Relaxed structures from a DFT study of interstitial In near the interface of amorphous HfO2 on amorphous In3GaZn2O8

They can include metastable forms and reference structures, such as a clean host or a free molecule. Learned potentials proposed many of the starting structures, and made any amorphous part.

A periodic cell (Ga10Hf40In31O160Zn20, charge +3), relaxed in HSE06:
261
Lattice="11 0 0 0 11 0 0 0 26.6804" pbc="T T T"
O 4.362 5.784 0.338
In 1.723 9.239 0.257
O 5.073 0.011 0.528
Ga 0.838 4.073 0.733
O 3.477 8.288 0.73
In 9.65 1.815 0.933
O 10.507 5.382 0.902
Zn 5.064 1.866 1.097
O 0.422 7.775 1.129
O 7.031 5.313 1.421
Zn 6.918 7.393 1.413
O 7.424 9.66 1.483
O 8.87 7.353 1.626
In 9.617 9.393 1.774
In 1.904 0.927 1.931
O 0.618 2.588 1.906
O 1.949 5.073 1.931
O 0.699 10.205 1.889
In 4.853 9.519 1.96
In 3.644 6.539 2.095
Zn 7.207 0.411 2.283
In 8.898 5.233 2.314
O 9.24 0.4 2.45
O 3.57 2.119 2.438
Zn 5.9 4.131 2.381
Ga 0.729 6.44 2.4
O 6.43 2.282 2.494
O 9.175 3.18 2.738
O 5.373 7.626 2.748
O 3.11 10.396 2.936
Zn 3.016 3.809 3.177
O 2.105 7.322 3.315
O 4.587 5.037 3.431
O 10.495 5.914 3.641
O 5.748 10.699 3.562
In 1.522 9.233 3.659
Zn 4.191 0.84 3.868
Zn 7.749 2.451 3.913
In 0.008 3.314 3.949
O 10.265 9.085 3.892
O 7.892 5.599 4.212
O 0.677 1.24 4.295
In 9.926 0.122 4.455
In 5.751 6.578 4.595
In 9.199 7.364 4.555
O 1.852 3.944 4.679
O 7.98 0.666 4.865
O 7.262 8.076 4.862
In 6.607 9.907 5.294
O 3.485 1.228 5.581
O 7.008 3.086 5.646
O 9.758 3.623 5.577
O 3.816 6.927 5.7
O 1.822 9.382 5.743
Ga 8.055 4.623 5.805
In 2.61 5.239 6.058
In 1.537 0.88 6.213
O 6.307 5.525 6.283
O 4.768 9.648 6.439
O 9.852 7.734 6.498
Ga 3.299 8.482 6.529
O 10.569 10.969 6.48
In 7.627 1.402 6.814
Zn 5.45 3.578 6.844
Zn 0.174 9.091 6.82
Ga 4.295 0.359 6.995
O 7.513 10.341 7.16
O 0.982 5.37 7.308
O 5.607 1.554 7.433
O 3.772 4.28 7.447
In 10.626 3.804 7.516
O 8.752 5.083 7.529
O 0.833 2.078 7.887
Ga 9.142 6.837 7.879
O 2.776 0.169 8.007
O 9.067 2.227 7.994
Zn 6.091 6.135 8.031
O 2.671 8.064 8.236
In 10.283 0.553 8.533
O 6.178 4.204 8.733
Zn 1.483 6.551 8.726
O 7.534 7.431 8.698
O 0.322 9.683 8.721
In 7.123 9.513 8.984
O 10.486 6.904 9.193
Zn 2.148 1.807 9.299
Zn 5.524 1.42 9.441
In 8.027 3.637 9.373
In 4.162 4.444 9.51
In 2.402 9.696 9.568
O 10.06 4.159 9.743
O 5.094 6.458 9.732
O 5.446 10.481 9.662
O 3.946 2.405 9.853
O 8.96 10.043 9.855
O 7.288 1.811 9.964
Ga 10.387 8.687 10.045
O 2.505 5.721 10.23
O 10.363 1.106 10.563
Ga 9.865 5.829 10.738
O 2.175 0.387 10.769
In 6.835 6.876 10.819
O 8.015 5.216 11.04
O 1.031 8.507 10.955
O 1.643 2.941 11.132
In 8.399 0.767 11.244
In 3.687 7.148 11.212
O 9.245 7.578 11.174
O 6.756 8.865 11.331
O 3.683 9.139 11.269
In 10.63 2.976 11.483
Ga 5.269 10.072 11.526
Zn 0.638 0.217 11.88
In 3.481 1.86 11.881
O 3.994 4.064 12.022
In 1.983 4.758 12.093
O 5.361 0.867 12.234
O 10.831 5.113 12.161
O 8.692 2.663 12.301
O 5.373 6.658 12.507
In 8.587 8.765 12.676
Zn 7.916 4.408 12.813
O 10.506 9.763 12.879
O 7.889 10.761 12.948
In 1.02 8.213 12.993
O 2.551 6.62 13.098
O 10.844 1.409 13.286
Ga 4.899 5.022 13.26
O 2.608 0.993 13.583
O 5.166 9.83 13.641
O 6.343 4.054 13.777
O 1.304 3.873 13.921
O 10.533 7.195 13.912
Zn 5.779 7.98 13.975
O 7.65 7.749 14.117
Hf 6.277 0.459 14.161
Zn 9.155 2.448 14.178
Zn 3.333 10.331 14.332
O 9.071 4.506 14.444
Hf 10.93 5.392 14.463
In 9.958 10.853 14.543
O 2.175 8.734 14.689
Hf 1.259 2.026 14.754
O 4.309 5.304 14.999
O 5.192 1.938 15.122
O 8.249 0.771 15.182
Hf 3.105 6.979 15.372
O 10.479 2.657 15.623
Zn 8.35 6.788 15.569
O 0.662 10.994 15.588
O 4.86 7.981 15.686
Hf 5.829 3.93 15.795
O 1.477 5.863 15.847
O 6.088 10.787 16.144
O 2.494 2.359 16.293
O 9.975 5.905 16.315
O 3.256 10.668 16.296
O 7.474 2.811 16.389
O 7.056 5.416 16.423
Hf 9.185 3.948 16.646
Hf 1.535 9.657 16.836
Hf 4.379 1.234 16.901
O 7.661 7.967 17.05
Hf 5.828 8.964 17.193
Hf 7.815 0.932 17.284
O 2.521 7.802 17.263
O 4.693 3.416 17.351
O 10.845 8.293 17.386
O 9.495 10.701 17.567
O 0.148 4.129 17.681
Hf 0.66 6.393 17.699
Hf 2.046 3.332 17.97
O 9.265 2.11 18.214
O 6 1.294 18.314
O 8.623 4.683 18.378
Hf 7.075 6.084 18.389
O 5.366 7.429 18.444
Hf 9.066 8.829 18.35
O 4.543 9.923 18.521
O 7.268 10.053 18.519
O 1.373 10.651 18.536
O 3.413 1.911 18.71
O 2.213 5.207 18.725
O 0.938 2.112 19.123
Hf 10.522 0.574 19.225
O 5.982 4.855 19.344
Hf 5.287 3.027 19.485
Hf 10.104 3.683 19.529
O 10.722 5.904 19.545
O 8.384 7.226 19.506
Hf 3.709 8.165 19.497
O 1.575 7.75 19.771
O 10.066 9.547 19.956
Hf 5.944 10.715 20.048
Hf 2.551 0.693 20.136
O 6.881 2.482 20.512
O 4.57 1.049 20.741
O 9.878 1.927 20.693
Hf 1.572 5.805 20.673
O 3.679 6.554 20.685
O 8.804 4.502 20.834
O 2.769 9.735 20.787
O 5.108 9.037 20.919
O 0.674 0.199 21.005
O 0.564 3.981 21.034
O 4.345 3.697 21.179
Hf 9.325 6.373 21.187
Hf 0.748 9.097 21.215
O 7.364 10.663 21.384
O 2.338 1.929 21.743
O 0.141 6.999 21.892
Hf 7.499 3.509 22.035
Hf 0.354 2.127 22.111
O 8.053 7.632 22.109
Hf 4.428 5.499 22.285
O 6.443 5.234 22.403
O 2.286 5.655 22.559
Hf 3.927 9.154 22.644
Hf 4.191 2.158 22.687
Hf 8.23 9.543 22.68
O 1.986 8.576 22.838
O 10.246 9.414 22.784
O 4.242 0.046 23.135
O 8.884 5.41 23.128
O 6.223 2.367 23.273
O 8.93 2.628 23.276
O 4.825 7.389 23.292
O 0.631 0.674 23.723
O 4.059 4.046 23.66
O 0.465 3.247 23.821
Hf 7.284 6.613 23.831
Hf 1.369 6.879 23.853
O 7.303 8.668 24.276
O 8.651 10.926 24.251
Hf 9.755 4.204 24.549
O 3.241 1.826 24.579
Hf 7.568 1.7 24.685
Hf 10.534 10.251 24.694
O 6.162 0.203 24.944
O 10.948 5.916 24.919
O 3.759 9.209 24.858
O 5.766 5.804 25
O 2.827 6.312 25.063
O 0.602 8.506 25.244
Hf 4.155 0.122 25.28
Hf 1.206 1.896 25.271
O 8.07 3.511 25.484
O 8.407 6.287 25.528
Hf 3.869 4.345 25.628
Hf 4.508 7.397 25.605
Hf 7.308 9.899 26.087
O 10.875 0.567 26.192
O 10.62 3.113 26.201
O 9.316 9.155 26.229
O 2.185 3.503 26.288
Zn 6.792 4.696 26.292
O 5.286 3.207 26.437
Hf 10.042 7.108 26.37
O 2.4 0.293 26.514
O 7.967 0.961 26.632
O 6.058 8.306 26.558

A periodic cell (Ga10Hf40In31O160Zn20, charge +2, net moment 1 μB), relaxed in HSE06:
261
Lattice="11 0 0 0 11 0 0 0 26.6804" pbc="T T T"
O 4.363 5.804 0.327
In 1.726 9.25 0.265
O 5.056 0.044 0.547
O 3.487 8.303 0.722
Ga 0.835 4.079 0.755
In 9.653 1.822 0.947
O 10.513 5.395 0.911
Zn 5.056 1.892 1.132
O 0.432 7.781 1.118
O 7.042 5.327 1.415
Zn 6.915 7.407 1.412
O 7.434 9.684 1.474
O 8.871 7.37 1.576
In 9.618 9.41 1.783
In 1.914 0.939 1.934
O 0.618 2.587 1.917
O 1.952 5.082 1.947
O 0.7 10.217 1.894
In 4.845 9.538 1.967
In 3.651 6.55 2.095
Zn 7.213 0.419 2.309
In 8.905 5.272 2.333
Zn 5.923 4.147 2.394
Ga 0.737 6.46 2.406
O 9.243 0.418 2.473
O 3.564 2.144 2.474
O 6.458 2.301 2.487
O 9.189 3.214 2.747
O 5.378 7.644 2.743
O 3.103 10.41 2.946
Zn 3.02 3.835 3.243
O 2.115 7.358 3.293
O 4.601 5.053 3.42
O 10.492 5.975 3.648
O 5.744 10.72 3.561
In 1.511 9.252 3.687
Zn 4.175 0.842 3.902
Zn 7.773 2.468 3.92
O 10.251 9.102 3.886
In 0.004 3.324 3.979
O 7.897 5.633 4.222
O 0.651 1.262 4.338
In 9.922 0.116 4.507
In 5.741 6.6 4.61
In 9.207 7.393 4.617
O 1.822 4.015 4.712
O 7.983 0.683 4.881
O 7.258 8.104 4.86
In 6.588 9.93 5.308
O 3.465 1.252 5.596
O 7.021 3.111 5.627
O 9.767 3.664 5.604
O 3.798 6.941 5.67
Ga 8.054 4.659 5.823
O 1.798 9.369 5.757
In 2.545 5.307 6.14
In 1.515 0.949 6.262
O 6.293 5.542 6.287
O 4.738 9.685 6.406
O 9.874 7.806 6.535
Ga 3.3 8.495 6.515
O 10.576 10.967 6.54
In 7.598 1.428 6.832
Zn 5.44 3.599 6.775
Ga 4.268 0.377 7.029
Zn 0.23 9.111 6.961
O 7.43 10.374 7.176
O 5.58 1.591 7.426
O 3.754 4.237 7.382
O 8.756 5.174 7.509
O 0.972 5.472 7.45
In 10.601 3.889 7.561
O 0.794 2.141 7.922
Ga 9.111 6.931 7.91
O 2.711 0.197 7.986
O 9.02 2.269 8.02
Zn 6.163 6.14 8.065
O 2.72 8.084 8.218
In 10.232 0.574 8.566
O 6.191 4.169 8.676
O 7.498 7.485 8.679
O 0.333 9.708 8.89
Zn 1.433 6.657 8.952
In 6.971 9.541 9
Zn 2.126 1.811 9.321
O 10.372 7.035 9.286
Zn 5.508 1.445 9.441
In 7.981 3.605 9.446
In 4.192 4.426 9.421
In 2.452 9.688 9.581
O 5.18 10.52 9.551
O 10.005 4.242 9.727
O 8.871 10.137 9.729
O 5.147 6.434 9.75
O 3.924 2.424 9.873
O 7.255 1.779 10.064
O 2.589 5.519 10.219
Ga 10.259 8.823 10.199
O 10.33 1.181 10.57
O 1.498 7.911 10.705
O 2.202 0.381 10.764
Ga 9.772 5.919 10.757
In 6.862 6.961 10.945
O 7.962 5.191 11.072
In 3.636 7.155 11.064
O 6.599 8.971 11.103
O 1.582 2.871 11.193
In 8.413 0.662 11.287
O 9.024 7.614 11.257
In 10.578 3.075 11.408
O 3.622 9.156 11.45
Ga 5.19 10.108 11.465
Zn 0.637 0.309 11.865
In 3.494 1.838 11.905
O 10.735 9.534 11.943
In 2.004 4.689 12.107
O 10.825 5.204 12.121
O 5.367 0.842 12.237
O 3.967 3.937 12.184
O 8.743 2.635 12.318
O 5.271 6.671 12.488
In 1.245 8.213 12.758
Zn 7.956 4.375 12.858
O 7.881 10.605 12.948
In 9.006 8.694 13.044
O 2.497 6.477 13.187
Ga 4.903 5.026 13.263
O 10.747 0.998 13.472
O 2.594 0.959 13.585
O 5.194 9.811 13.704
O 6.371 4.104 13.818
O 10.629 7.381 13.798
O 1.097 3.777 13.89
O 7.634 7.475 13.935
Zn 5.805 7.98 13.935
Hf 6.313 0.406 14.137
Zn 9.233 2.228 14.13
Zn 3.349 10.301 14.305
O 9.178 4.466 14.43
Hf 10.953 5.497 14.361
O 2.228 8.706 14.582
Hf 1.178 1.911 14.737
O 4.3 5.268 15.014
O 5.223 1.925 15.138
In 9.891 10.602 15.082
O 8.17 0.821 15.183
Hf 3.109 6.942 15.305
Zn 8.247 6.738 15.557
O 10.41 2.461 15.69
O 4.882 7.936 15.679
O 0.783 10.946 15.698
Hf 5.8 3.921 15.801
O 1.465 5.83 15.784
O 9.98 5.948 16.225
O 6.104 10.779 16.177
O 2.47 2.281 16.251
O 3.342 10.58 16.309
O 6.974 5.454 16.425
O 7.465 2.869 16.466
Hf 9.25 3.93 16.549
Hf 4.368 1.216 16.867
Hf 1.629 9.616 16.899
O 7.661 8.007 17
O 2.504 7.722 17.211
Hf 5.806 8.953 17.164
Hf 7.767 0.972 17.269
O 4.602 3.429 17.35
O 10.864 8.291 17.4
O 9.487 10.689 17.419
O 0.161 4.119 17.607
Hf 0.662 6.373 17.628
Hf 2.082 3.314 17.907
O 5.963 1.299 18.308
O 9.255 2.062 18.255
O 8.673 4.694 18.291
Hf 9.064 8.83 18.322
Hf 7.091 6.058 18.377
O 5.405 7.428 18.471
O 7.298 10.078 18.547
O 4.556 9.897 18.553
O 1.398 10.634 18.576
O 3.401 1.889 18.701
O 2.205 5.187 18.697
O 0.934 2.13 19.087
Hf 10.527 0.591 19.205
O 6.015 4.814 19.323
Hf 5.264 3.012 19.481
Hf 10.115 3.688 19.478
O 10.748 5.91 19.507
O 8.41 7.229 19.472
Hf 3.781 8.161 19.555
O 1.639 7.774 19.797
O 10.068 9.586 19.913
Hf 5.959 10.729 20.047
Hf 2.552 0.703 20.147
O 6.868 2.45 20.502
Hf 1.59 5.807 20.636
O 4.568 1.055 20.745
O 9.887 1.942 20.683
O 3.717 6.505 20.669
O 8.781 4.508 20.766
O 2.791 9.763 20.826
O 0.67 0.221 21.002
O 0.545 3.999 21.024
O 5.127 9.037 20.955
O 4.359 3.699 21.187
Hf 9.347 6.364 21.153
Hf 0.765 9.113 21.2
O 7.353 10.667 21.41
O 2.336 1.953 21.748
O 0.151 7.012 21.861
Hf 7.513 3.499 22.002
Hf 0.347 2.153 22.105
O 8.075 7.622 22.085
Hf 4.435 5.503 22.302
O 6.455 5.226 22.398
O 2.288 5.66 22.538
Hf 4.193 2.168 22.693
Hf 3.924 9.183 22.669
Hf 8.243 9.531 22.672
O 1.985 8.59 22.842
O 10.259 9.421 22.768
O 8.912 5.397 23.084
O 4.247 0.074 23.152
O 6.232 2.372 23.262
O 8.94 2.631 23.259
O 4.811 7.4 23.292
O 0.635 0.689 23.72
O 4.062 4.051 23.672
O 0.461 3.264 23.826
Hf 7.313 6.598 23.813
Hf 1.375 6.88 23.835
O 8.657 10.918 24.24
O 7.327 8.65 24.267
O 3.24 1.844 24.594
Hf 9.749 4.227 24.555
Hf 7.581 1.7 24.667
Hf 10.548 10.258 24.684
O 10.966 5.922 24.915
O 3.769 9.231 24.865
O 6.17 0.206 24.953
O 5.787 5.823 24.993
O 2.836 6.321 25.047
O 0.613 8.516 25.238
Hf 4.16 0.145 25.3
Hf 1.197 1.912 25.271
O 8.056 3.515 25.46
O 8.448 6.246 25.491
Hf 3.856 4.355 25.638
Hf 4.521 7.409 25.597
Hf 7.332 9.906 26.081
O 10.875 0.574 26.184
O 10.611 3.125 26.209
O 9.329 9.162 26.217
O 2.175 3.517 26.297
Zn 6.785 4.693 26.294
Hf 10.055 7.12 26.369
O 2.397 0.305 26.521
O 5.271 3.225 26.456
O 6.069 8.324 26.547
O 7.989 0.969 26.614

A periodic cell (Ga10Hf40In31O160Zn20, charge +2, net moment 1 μB), relaxed in HSE06:
261
Lattice="11 0 0 0 11 0 0 0 26.6804" pbc="T T T"
O 4.355 5.783 0.329
In 1.722 9.235 0.268
O 5.059 0.018 0.536
O 3.483 8.285 0.72
Ga 0.832 4.066 0.753
In 9.645 1.811 0.949
O 10.506 5.379 0.906
Zn 5.062 1.87 1.121
O 0.425 7.766 1.115
O 7.036 5.307 1.421
Zn 6.91 7.389 1.418
O 7.431 9.667 1.477
O 8.865 7.351 1.571
In 9.615 9.39 1.784
In 1.905 0.927 1.94
O 0.611 2.576 1.913
O 1.947 5.065 1.949
O 0.697 10.2 1.895
In 4.844 9.518 1.967
In 3.652 6.529 2.1
Zn 7.212 0.399 2.325
In 8.902 5.256 2.336
Zn 5.924 4.127 2.41
Ga 0.736 6.447 2.404
O 9.241 0.401 2.468
O 3.563 2.13 2.457
O 6.452 2.28 2.49
O 9.185 3.197 2.748
O 5.376 7.625 2.747
O 3.102 10.395 2.939
Zn 3.021 3.814 3.242
O 2.114 7.345 3.287
O 4.6 5.035 3.427
O 10.492 5.957 3.645
O 5.744 10.698 3.561
In 1.513 9.238 3.689
Zn 4.183 0.831 3.884
Zn 7.769 2.457 3.926
O 10.25 9.084 3.885
In 0.005 3.317 3.983
O 7.899 5.616 4.228
O 0.657 1.248 4.319
In 9.923 0.105 4.497
In 5.744 6.581 4.622
In 9.208 7.375 4.623
O 1.833 3.99 4.717
O 7.981 0.667 4.88
O 7.259 8.088 4.857
In 6.595 9.913 5.315
O 3.464 1.25 5.571
O 7.023 3.1 5.631
O 9.777 3.657 5.608
O 3.802 6.917 5.674
Ga 8.066 4.641 5.834
O 1.804 9.337 5.756
In 2.561 5.271 6.153
In 1.516 0.955 6.25
O 6.306 5.528 6.302
O 4.737 9.671 6.39
O 9.87 7.793 6.538
Ga 3.307 8.472 6.516
O 10.582 10.959 6.519
In 7.6 1.417 6.835
Zn 5.455 3.591 6.814
Zn 0.226 9.101 6.944
Ga 4.269 0.369 6.995
O 7.439 10.361 7.183
O 5.578 1.574 7.414
O 3.776 4.248 7.428
O 0.983 5.445 7.448
O 8.766 5.155 7.521
In 10.6 3.872 7.588
O 0.808 2.136 7.901
Ga 9.125 6.912 7.921
O 2.724 0.201 7.964
O 9.031 2.257 8.005
Zn 6.195 6.108 8.087
O 2.742 8.069 8.233
In 10.227 0.546 8.547
O 6.218 4.146 8.71
O 7.515 7.468 8.7
Zn 1.437 6.653 8.932
O 0.36 9.711 8.855
In 7.016 9.534 9.021
Zn 2.127 1.849 9.311
O 10.393 6.962 9.274
Zn 5.498 1.413 9.426
In 8.006 3.556 9.487
In 4.213 4.437 9.475
In 2.472 9.705 9.542
O 5.186 10.48 9.55
O 8.925 10.079 9.746
O 10.022 4.173 9.787
O 5.184 6.417 9.779
O 3.944 2.425 9.862
O 7.267 1.701 10.009
O 2.596 5.609 10.236
Ga 10.416 8.76 10.24
O 10.331 1.191 10.516
O 2.246 0.395 10.737
O 1.309 8.016 10.71
Ga 9.802 5.864 10.763
In 6.921 6.957 10.942
O 7.983 5.175 11.096
In 3.701 7.154 11.103
O 6.612 8.964 11.133
O 1.623 2.924 11.158
In 8.439 0.623 11.255
O 9.098 7.591 11.265
O 3.592 9.141 11.433
In 10.605 2.996 11.541
Ga 5.182 10.1 11.457
Zn 0.667 0.309 11.784
In 3.499 1.871 11.894
O 10.714 9.617 12.034
O 3.997 4.001 12.117
In 2.006 4.727 12.108
O 5.359 0.835 12.229
O 10.84 5.184 12.163
O 8.663 2.583 12.35
O 5.328 6.691 12.504
In 1.252 8.269 12.784
Zn 7.982 4.341 12.882
In 9.004 8.719 13.01
O 7.897 10.628 12.956
O 10.912 1.401 13.185
O 2.549 6.549 13.157
Ga 4.921 5.047 13.252
O 2.647 1.006 13.604
O 5.189 9.815 13.69
O 6.369 4.11 13.812
O 10.649 7.421 13.825
Zn 5.824 7.996 13.947
O 1.203 3.879 13.959
O 7.658 7.541 13.975
Hf 6.314 0.402 14.127
Zn 9.241 2.02 14.107
Zn 3.359 10.336 14.289
O 9.173 4.562 14.443
Hf 10.963 5.534 14.377
O 2.242 8.737 14.613
Hf 1.181 1.964 14.701
O 4.298 5.283 15.001
O 5.231 1.933 15.123
O 8.197 0.717 15.229
Hf 3.127 6.966 15.309
In 9.785 10.318 15.368
O 10.39 2.475 15.636
Zn 8.265 6.731 15.56
O 0.7 10.926 15.566
O 4.89 7.955 15.683
Hf 5.802 3.927 15.782
O 1.473 5.906 15.813
O 6.073 10.784 16.177
O 2.464 2.304 16.26
O 9.994 5.969 16.264
O 3.302 10.639 16.289
O 7.475 2.852 16.423
O 6.968 5.455 16.418
Hf 9.251 3.939 16.508
Hf 1.636 9.654 16.845
Hf 4.363 1.249 16.855
O 7.667 8.006 17.01
O 2.524 7.792 17.245
Hf 5.814 8.957 17.178
Hf 7.744 0.994 17.292
O 4.628 3.424 17.344
O 10.829 8.327 17.383
O 9.462 10.672 17.479
O 0.144 4.108 17.596
Hf 0.65 6.408 17.649
Hf 2.052 3.317 17.913
O 5.951 1.298 18.31
O 9.242 2.042 18.262
O 8.646 4.664 18.271
Hf 7.072 6.036 18.377
Hf 9.032 8.796 18.382
O 5.387 7.418 18.459
O 4.539 9.895 18.543
O 1.371 10.657 18.534
O 7.281 10.059 18.564
O 3.388 1.902 18.704
O 2.187 5.195 18.695
O 0.912 2.129 19.097
Hf 10.516 0.581 19.227
O 5.991 4.814 19.338
Hf 5.248 3.006 19.483
Hf 10.089 3.68 19.466
O 10.716 5.899 19.505
O 8.379 7.201 19.493
Hf 3.732 8.15 19.507
O 1.585 7.754 19.773
O 10.05 9.57 19.945
Hf 2.539 0.695 20.136
Hf 5.934 10.708 20.059
O 6.849 2.442 20.506
Hf 1.567 5.796 20.641
O 4.55 1.044 20.741
O 9.872 1.934 20.691
O 3.683 6.519 20.667
O 8.755 4.492 20.755
O 2.765 9.742 20.796
O 5.104 9.024 20.936
O 0.663 0.206 20.999
O 0.52 3.997 21.023
O 4.332 3.691 21.182
Hf 9.332 6.338 21.173
Hf 0.75 9.095 21.208
O 7.335 10.647 21.417
O 2.322 1.942 21.74
O 0.138 6.996 21.867
Hf 7.501 3.487 22.009
Hf 0.337 2.147 22.107
O 8.068 7.608 22.094
Hf 4.418 5.494 22.288
O 6.439 5.211 22.399
O 2.276 5.646 22.538
Hf 4.179 2.156 22.691
Hf 3.917 9.159 22.653
Hf 8.232 9.519 22.681
O 1.979 8.573 22.834
O 10.251 9.406 22.776
O 4.23 0.053 23.141
O 8.894 5.372 23.081
O 6.217 2.358 23.261
O 8.927 2.617 23.265
O 4.809 7.382 23.285
O 0.621 0.68 23.719
O 4.052 4.044 23.665
O 0.451 3.254 23.825
Hf 7.294 6.584 23.817
Hf 1.369 6.867 23.841
O 8.648 10.906 24.244
O 7.312 8.637 24.272
O 3.231 1.828 24.585
Hf 9.738 4.212 24.561
Hf 7.567 1.687 24.671
Hf 10.539 10.245 24.69
O 6.16 0.19 24.945
O 10.955 5.909 24.911
O 3.765 9.211 24.857
O 5.776 5.807 24.999
O 2.83 6.308 25.047
O 0.609 8.504 25.238
Hf 4.15 0.125 25.291
Hf 1.19 1.897 25.271
O 8.046 3.501 25.467
O 8.44 6.229 25.486
Hf 3.854 4.338 25.633
Hf 4.513 7.394 25.602
Hf 7.318 9.894 26.087
O 10.87 0.561 26.188
O 10.604 3.109 26.206
O 9.319 9.147 26.216
O 2.168 3.506 26.29
Zn 6.774 4.676 26.301
O 5.269 3.199 26.438
Hf 10.044 7.105 26.368
O 2.393 0.291 26.517
O 7.978 0.956 26.614
O 6.063 8.305 26.553
